Calculated properties

According to DFT-r2SCAN, α-Ga2O3 (R-3c) containing 2.6×10²¹ cm⁻³ substitutional Ce on Ga sites (6.25% site fraction) (periodic dopants in the neutral charge state, lattice vectors of the r2SCAN-relaxed undoped host) (remark: the same calculation in HSE06 missed its lab check; dopant states pin the Fermi level, so the carrier count is an estimate) has a change from spin-orbit coupling in the optical effective mass (undoped host with as many electrons in rigid bands) of 0.0 %.
According to DFT-r2SCAN, F-43m AlAs containing 6.8×10²⁰ cm⁻³ of S_As defects (3.12% of As sites) (periodic dopants in the neutral charge state, lattice vectors of the r2SCAN-relaxed undoped host) (remark: not checked against measurements) has a mean linear lattice strain if the cell were freed of -0.185 %, a linear lattice strain per dopant density of -2.71 Å³ and a theoretical change in the band gap from the dopants' lattice strain alone of -0.008 eV.
According to LAK on r2SCAN geometries, an H atom (neighbours Zn at 1.72 Å (which has 3 O), Zn at 1.73 Å (3 O); nearest O at 2.65 and 2.85 Å) at interstitial H (charge -1; as H on metal; nearest metals Zn at 1.7 Å, Zn at 1.7 Å, Ga at 2.5 Å, Ga at 3.1 Å and Ga at 3.3 Å) in amorphous Ga-Zn oxide (Ga:Zn = 2:1) (remark: such values missed their lab check, which had only other elements; a learned potential made the glass; usually not the lowest form at this charge; includes a lasting rearrangement of the glass) has a quadrupole coupling C_Q of ²H of 0.052 MHz and a field-gradient asymmetry η of 0.60.
According to r2SCAN+rVV10, a polar Pca2_1 Hf0.5Zr0.5O2(001) slab between the O faces of two RuO2(100) electrodes shorted together (8 cation planes thick, ordered alloy, rutile RuO2 strained to fit the film, abrupt single-domain model, polarization counted from cubic fluorite, with 1/2 N added for each outermost cation at its top interface, polarized toward the top interface, at the interface that the polarization points toward) (remark: not checked against measurements; the film reconstructed here) has a greatest height of the film's O beyond its outermost cations of 1.26 Å.
According to r2SCAN+rVV10 on rev-vdW-DF2 geometries, an ordered monolayer of the aminosilane C22H49NSi (O-H* + R-SiMe2(NMe2) → O-SiMe2R* + HNMe2, R = octadecyl) on hydroxylated wurtzite ZnO(0001), with 5.6 bridging OH per nm² (surface density 2.77 molecules per nm², 1 in each cell) (remark: not checked against measurements; the polar slab has an unscreened field) has a reaction energy per molecule (from the uncoated surface and the gas, negative if favourable) of -2.28 eV.
According to DFT-r2SCAN, As on Ga's site next to Ga on As's site in zinc-blende GaAs (space group F-43m) (charge 0, atom: As with 1 Ga at 2.49 Å and 3 As at 2.49 Å, part of the defect) has a Bader charge of As (ground state) of -0.02 e and a change in the Bader charge of As (from the perfect crystal) of 0.65 e.
At the RPBE//rev-vdW-DF2 level, the reaction 2 MoCl4(g) + 8/3 (CH3)2NNH2(g) → Mo2N(s) + 8/3 CH3NCH2(g) + 5/6 N2(g) + 8 HCl(g) (remark: this method missed its lab check, putting depositions too far uphill) shows an electronic reaction energy of 1.51 eV, a reaction free energy with each gas at 1 bar (200 °C) of -3.90 eV, a reaction free energy with each gas at 1 bar (300 °C) of -4.81 eV and a reaction free energy with each gas at 1 bar (400 °C) of -5.73 eV.
According to rev-vdW-DF2//r2SCAN+rVV10, the reaction AsH2* → AsH* + H* (decomposition of an adsorbed fragment; the group's H moves to a surface Sb atom that is three or more bonds from its site, and its As atom bonds to a surface Ga atom that is two bonds from its site) at two bonded surface atoms (Ga-AsH2 and Sb-H) on otherwise clean GaSb(110) surface (1.58 nm² surface cell) (remark: r2SCAN+rVV10 missed its lab check on barriers; the surface rearranged as it relaxed) has an activation barrier of 1.38 eV and a reverse barrier of 0.23 eV.
At the ωB97M-V/C-PCM//B3LYP-D4 level, the aqueous reaction of water with the MoO3 model cluster MoO2(OH)-OMoO2OH that breaks the Mo–O bond (hydrolysis pathway, in pure water, 4 extra water molecules treated explicitly) (remark: this method missed its lab check; the change with temperature is unreliable; the metal has fewer neighbors than in many solids, so may react far more easily than its film; the metal may hold too few waters; ωB97M-V's barriers on metals are below measured ones; forms with a further bridge, which can be much lower, were left out) shows a log10 of the Eyring rate per bond in s⁻¹ (80 °C, in pure water) of 7.6 and a log10 of the Eyring rate per bond in s⁻¹ (160 °C, in pure water) of 7.6.
According to HSE06 on r2SCAN geometries, an In atom (bonded to 5 O; 3.79 Å from the defect) at an O vacancy holding two H (charge +2; as one H on metal and a hydroxyl; the missing O was bonded to 2 In and 1 Ga; nearest metals Ga at 1.9 Å, In at 2.2 Å, In at 2.2 Å, In at 3.4 Å and In at 3.7 Å) in amorphous In-Ga oxide (In:Ga = 2:1) (remark: such values missed their lab check, which had only other elements; a learned potential made the glass; the sign means little, as η is near 1) has a quadrupole coupling C_Q of ¹¹⁵In of 374 MHz.
At the r2SCAN on r2SCAN+rVV10 geometries level, the reaction Ta-N + HBr → Ta-Br + H-N of one molecule with one Ta-N bond in a-Ta3N5 (one typical reaction site, bond length 2.04 Å, first shell of the attacked Ta: 5 N, of the leaving N: 4 Ta at 97°, 98° and 140° to the bond) (remark: the same calculation in r2SCAN+rVV10 missed its lab check on reaction energies; a learned potential made the glass; other bonds change too; the search is unsure in glasses with a metal; the molecule splits at another bond first; the attacked bond doesn't fully break) shows a reaction energy (from the free gas and the empty glass, negative if favourable) of 2.87 eV.
According to r2SCAN+rVV10, wurtzite GaN with Be on 12.5% of the cation sites and Hf on 12.5% of the cation sites (stress-free, one quasi-random Ga36Be6Hf6N48 cell, uniform polarization reversal through the layered hexagonal structure) has a mean travel of the anions relative to the cations of 1.206 Å and an effective charge of an anion over its travel of -2.97 e.
At the r2SCAN on HSE06 geometries level, Si on La's site next to Y on La's site in hexagonal La2O3 (space group P-3m1) (charge 0, spin 1/2, about Cs symmetry, nucleus: La with 7 O at 2.35 to 2.76 Å, 3.98 Å from the atom with the most spin, mean of 2 alike) (remark: this charge is never the stable one; the isotropic part lacks core polarization) shows an isotropic ¹³⁹La hyperfine coupling a of 24.0 MHz and an axial ¹³⁹La hyperfine coupling b (A∥ = a + 2b) of -0.47 MHz.
According to r2SCAN+rVV10//rev-vdW-DF2, the reaction NiCp(NO)(g) + 2 SiH3CH3(g) → NiSi2(s) + 3/4 CpH(g) + 5/8 C2H2(g) + HCN(g) + CO(g) + 41/8 H2(g) (remark: this method missed its lab check, putting depositions too far uphill) has an electronic reaction energy of 2.45 eV, a reaction free energy with each gas at 1 bar (200 °C) of -1.46 eV, a reaction free energy with each gas at 1 bar (300 °C) of -2.14 eV and a reaction free energy with each gas at 1 bar (400 °C) of -2.83 eV.
At the rev-vdW-DF2 level, Mo((CH3)3CN)2Cl2 adsorbed on Mo(110) precovered with 11.4 Si per nm² (surface cell area 1.75 nm²) (remark: the surface itself rearranges; an adsorbed state may be short-lived) shows a net Bader charge on the adsorbate of -2.14 e, a work function change on adsorption of -0.58 eV and a highest harmonic wavenumber of the adsorbate of 3049 cm-1.
According to G0W0@ωB97X-D3(BJ)//ωB97X-D3(BJ), gaseous TaCl4(acac) (name: (acetylacetonato)tetrachlorotantalum) (remark: not checked against measurements) has a binding energy of occupied level 13 (counted from the highest, with levels of like energy grouped) of 13.8 eV, a binding energy of occupied level 14 (counted from the highest, with levels of like energy grouped) of 14.0 eV, a binding energy of occupied level 15 (counted from the highest, with levels of like energy grouped) of 14.5 eV, a binding energy of occupied level 16 (counted from the highest, with levels of like energy grouped) of 15.2 eV, a binding energy of occupied level 17 (counted from the highest, with levels of like energy grouped) of 15.3 eV and a binding energy of occupied level 18 (counted from the highest, with levels of like energy grouped) of 15.7 eV.
According to DFT-r2SCAN, an O atom (neighbours Zn at 1.91 Å (which has 4 O), Zn at 1.93 Å (4 O), In at 2.08 Å (4 O); 2.58 Å from the defect) at an O vacancy holding two H (charge 0; as two H on metals; the missing O was bonded to 3 In and 1 Zn; nearest metals In at 1.7 Å, Zn at 2.3 Å, In at 2.4 Å, In at 2.7 Å and In at 3.6 Å) in a-InZnO (In:Zn = 1:3) (remark: such values missed their lab check; a learned potential made the glass; the sign means little, as η is near 1) has a quadrupole coupling C_Q of ¹⁷O of 5.14 MHz and a field-gradient asymmetry η of 0.89.
According to HISS, self-trapped holes (a peroxide at charge +2) in amorphous Ga-Zn oxide (Ga:Zn = 1:5) (on atoms within a few Å of an O site at the VBM, initial O–Zn bond lengths 1.90, 1.98, 1.98 and 2.01 Å) (remark: a learned potential made the glass; not checked against measurements, and a related check on crystals missed; a single hole may be bound too weakly; one site in one model; includes a lasting rearrangement of the glass) has an effective correlation energy U of -1.02 eV.
At the DD-r2SCAN + one-dimensional multiphonon theory with HSE06 coupling level, Ga-site Be in β-gallium(III) oxide (Ga site in a shell of 4 O, mean radius 1.84 Å, charge states 0 and -1 with net moments of 1 μB and 0 μB respectively) (remark: the carrier changes its orbital on the way; such values missed their lab check badly, and real capture can be far faster) shows a direct multiphonon capture cross-section at 300 K (electron capture at charge 0) of 1.4e-22 cm².
According to RPBE//rev-vdW-DF2, the reaction Rh(Me-amd)(CO)2* → Rh(CO)2* + Me-amd* on Rh(111) precovered with 11.4 Al per nm² (1.57 nm² cell, Me-amd: N,N'-dimethylacetamidinate) (remark: the layer has a lower arrangement that the search missed; the surface itself rearranges; the search may have missed a lower arrangement of the layer; no saddle, as the path falls straight to the products; the top lies below the separated reactants or products) has an energy of the proposed path's top relative to the gas-phase reactant of -2.16 eV.
At the r2SCAN+rVV10 level, a surface O atom (bonded to H and Ga, and to Hf of the adsorbate; donating an H bond to O; 1.4 Å below the adsorbate-free surface's top heavy atom) beside the adsorbed product of the step O-Hf(NMe2)3* + H2O → O-Hf(NMe2)2(OH)* + HNMe2 (earlier: Hf(NMe2)4 binds at O-H and loses NMe2 as HNMe2) on amorphous InGaZnO4 with 6.9 OH per nm² (coverage 0.86 per nm²) (remark: one small patch, and a learned potential made the glass; the surface is metastable, as it has a lower form; the product may have lower forms) shows a bond length O-H of 0.97 Å, a bond length O-Ga of 2.02 Å, a bond length O-Hf (to the adsorbate) of 2.14 Å and a hydrogen-bond length from H to its acceptor (donated to O) of 2.11 Å.
At the DD-PBE0 on HSE06 geometries level, Si-site Al complexed with Hf-site Ti in hafnium orthosilicate (space group No. 141) (charge +1, spin 1, about C1 symmetry, nucleus: Ti with 8 O at 1.94 to 2.35 Å, part of the defect, 4.49 Å from the atom with the most spin) (remark: not checked against measurements; the sign means little, as η is near 1) shows a quadrupole coupling eQVzz/h of ⁴⁷Ti of -37.3 MHz.
At the DFT-HSE06 level, Al-site Si complexed with a vacancy on the Al sublattice in 2H-aluminum nitride (charge 0, spin 1, about C1 symmetry, nucleus: Al with 4 N at 1.87 to 1.89 Å, 1.89 Å from the atom with the most spin) shows a quadrupole coupling eQVzz/h of ²⁷Al of 3.80 MHz, a field-gradient asymmetry η of 0.71, a net spin on the atom (in its Voronoi cell) of 0.004 electrons, a net s spin on the atom (in its PAW sphere) of -0.003 electrons, a net p spin on the atom (in its PAW sphere) of -0.004 electrons and a net d spin on the atom (in its PAW sphere) of 0.005 electrons.
At the DFT-r2SCAN level, a single interstitial Re atom in a-W4N (seeded in the largest open-volume sites and relaxed, site-averaged) (remark: not checked against measurements; a learned potential made the glass) shows a solution energy (against bulk Re) of 1.25 eV.
At the optB88-vdW//rev-vdW-DF2 level, the Al(CH3)3 adsorbate on the IrAl(110) slab with mixed Al–Ir termination and a pre-existing adlayer of 2.9 CH2CHCH2 units per nm² (surface cell area 1.02 nm²) (remark: the same calculation in rev-vdW-DF2 missed its lab check on clean surfaces; a bond is so stretched that an adsorbate may be little more than its pieces; an adsorbed state may be short-lived; it may split as it lands) shows an adsorption energy (negative if bound) of -1.50 eV and a change in adsorption energy from the clean surface (positive if weaker) of 0.26 eV.
At the rev-vdW-DF2 with spin-orbit coupling level, monolayer boron phosphide on a polar monolayer of α-In2Se3-type Ga2S3 (2×2 on √3×√3 cells, rotated by 30°, the polar layer strained to fit, the polar layer's dipole towards boron phosphide, which lies on its fourfold side) (remark: not checked against measurements) shows a valence band offset (boron phosphide's edge minus the polar layer's) of 0.373 eV, a valence band edge of boron phosphide relative to the vacuum below the polar layer of -6.717 eV, a conduction band offset (boron phosphide's edge minus the polar layer's) of -0.148 eV and a conduction band edge of boron phosphide relative to the vacuum below the polar layer of -5.808 eV.
At the ωB97X-D3(BJ) level, the gas-phase ligand exchange Ir(acac)(cod) + SiH(CH3)3 → IrH(cod) + Si(CH3)3(OC(CH3)(CHC(CH3)(O))) (acac: acetylacetonate, cod: 1,5-cyclooctadiene) shows a reaction entropy at 298 K and 1 bar of 45.0 J/(mol K) and a zero-point contribution to the reaction enthalpy of -4.9 kJ/mol.
At the TASK level, interstitially incorporated C close to where the Al2O3 film meets the 4H-SiC(0001) substrate (depth 3.1 Å in the amorphous Al2O3 from interface 1 with the Si-face (0001) 4H-SiC, bonds to 1 Al and 2 O when charged +2, to 4 Al when charged -4) (remark: one site in one model; a metastable level in HSE06; includes a wider rearrangement of the stack; its depth differs with its charge; the same calculation in HSE06 missed its lab check) shows a transition level above valence band of 4H-SiC (-1/-2) of 1.57 eV.
According to r2SCAN+rVV10, the reaction B-O + H2S → B-SH + H-O of one molecule with one B-O bond in borophosphosilicate glass with three B and two P to 14 Si (modelled as Si28B6P4O75) (at one 1.35 Å bond picked as typical, with the attacked B bonded to 3 O, and the leaving O to 1 B and 1 Si at an angle of 142° to the bond, in the product) (remark: the glass is a bond-switching model) has a distance from the attacked B to the leaving O of 2.74 Å, a distance from the attacked B to the molecule's S of 1.80 Å, a distance from the molecule's S to the transferred H of 3.87 Å and a distance from the leaving O to the transferred H of 0.97 Å.
According to ωB97X-D3(BJ), the transition state of the gas-phase protolysis RuF5 + HCl → RuClF4 + HF (quartet path) has a Ru-F distance (breaking bond) of 1.97 Å, a Ru-F Mayer bond order (breaking bond) of 0.56, a H-Cl distance (breaking bond) of 1.45 Å, a H-Cl Mayer bond order (breaking bond) of 0.62, a Ru-Cl distance (forming bond) of 2.42 Å and a Ru-Cl Mayer bond order (forming bond) of 0.67.
At the TASK on r2SCAN geometries level, α-Ga2O3 (R-3c) containing 1.3×10²¹ cm⁻³ substitutional Ce on Ga sites (3.12% site fraction) (periodic charge-neutral doping, pristine r2SCAN lattice constants, SOC not included) (remark: not checked against measurements; dopant states pin the Fermi level, so the carrier count is an estimate) shows a band velocity relative to the undoped band's (corrected for the array's band folding, conduction band, at the level that one electron per dopant would reach) of 0.88, a spectral weight kept by the unfolded band (conduction band, at the level that one electron per dopant would reach) of 76 %, a share of the band on Ce (conduction band, at the level that one electron per dopant would reach) of 13 % and a share of the band on the replaced atom before doping (conduction band, at the level that one electron per dopant would reach) of 1.7 %.
At the rev-vdW-DF2 level, an ordered monolayer of the thiol C6H6S (R-SH → RS* + ½ H2, R = phenyl) on clean (100) facet of ZrN (surface density 3.82 molecules per nm², 2 in each cell) (remark: not checked against measurements) shows a reaction energy per molecule (from the uncoated surface and the gas, negative if favourable) of -2.21 eV, a reaction energy per area (from the uncoated surface and the gas, negative if favourable) of -8.5 eV/nm² and a work function of the uncoated surface of 2.73 eV.